{"compound": "Zr₂O(AsO₄)₂", "space_group": "C2/m", "method": "Boltzmann equation in the hybrid HSE06", "relative coherence contribution to the lattice thermal conductivity at 300 K (BTE, HSE06) [%]": 9.31, "ratio of κL along the most conductive direction to that along the least conductive at 300 K (Boltzmann transport, HSE06)": 2.11, "smallest eigenvalue of κ_lat (HSE06, phonon BTE, T = 300 K) [W/mK]": 3.27, "avg. phonon linewidth/frequency (300 K, BTE, HSE06) [%]": 2.15, "κl,avg (HSE06, T = 300 K) [W/mK]": 4.99}
{"compound": "YScO₂(O₂)", "space_group": "Cm", "method": "Boltzmann equation in the hybrid HSE06", "relative coherence contribution to the lattice thermal conductivity at 300 K (BTE, HSE06) [%]": 2.09, "ratio of κL along the most conductive direction to that along the least conductive at 300 K (Boltzmann transport, HSE06)": 1.26, "smallest eigenvalue of κ_lat (HSE06, phonon BTE, T = 300 K) [W/mK]": 10.18, "avg. phonon linewidth/frequency (300 K, BTE, HSE06) [%]": 1.70, "HSE06-BTE ⟨κl⟩ at 300 K [W/mK]": 11.47, "directionally averaged HSE06 κL at 300 K with 20 nm grains [W/mK]": 4.9}
{"compound": "GdScO3", "space_group": "Pnma", "method": "Boltzmann equation in the hybrid HSE06", "relative coherence contribution to the lattice thermal conductivity at 300 K (BTE, HSE06) [%]": 11.74, "avg. phonon linewidth/frequency (300 K, BTE, HSE06) [%]": 3.10}
{"compound": "palladium silver telluride (Pd₅AgTe)", "space_group": "P4/mmm", "method": "Boltzmann equation in the hybrid HSE06", "relative coherence contribution to the lattice thermal conductivity at 300 K (BTE, HSE06) [%]": 8.82, "average frequency-normalised phonon broadening at 300 K at the HSE06 level [%]": 3.0}
{"compound": "lanthanum molybdenum nitride (LaMoN₃)", "space_group": "C2/c", "method": "Boltzmann equation in the hybrid HSE06", "relative coherence contribution to the lattice thermal conductivity at 300 K (BTE, HSE06) [%]": 9.00, "ratio of κL along the most conductive direction to that along the least conductive at 300 K (Boltzmann transport, HSE06)": 1.90, "smallest eigenvalue of κ_lat (HSE06, phonon BTE, T = 300 K) [W/mK]": 2.57, "average frequency-normalised phonon broadening at 300 K at the HSE06 level [%]": 2.2, "κl,avg (HSE06, T = 300 K) [W/mK]": 3.48}